{"compound": "perovskite YTiO3", "space_group": "Pnma", "system": "(010) surface", "method": "PET-MAD", "MLIP molecular adsorption energy of CH₄ (MLIP-relaxed structures) [eV]": -0.34}
{"compound": "(111)-oriented Cu₄InSc surface", "space_group": "No. 216", "method": "PET-MAD", "MLIP molecular adsorption energy of CH₄ (MLIP-relaxed structures) [eV]": -0.10}
{"compound": "(10-10)-oriented AlLa₃NiS₇ surface", "space_group": "No. 173", "method": "PET-MAD", "MLIP molecular adsorption energy of CH₄ (MLIP-relaxed structures) [eV]": -0.39}
{"compound": "(11-24)-oriented Cr₃S₆Ti surface", "space_group": "No. 163", "method": "PET-MAD", "MLIP molecular adsorption energy of CH₄ (MLIP-relaxed structures) [eV]": -0.35}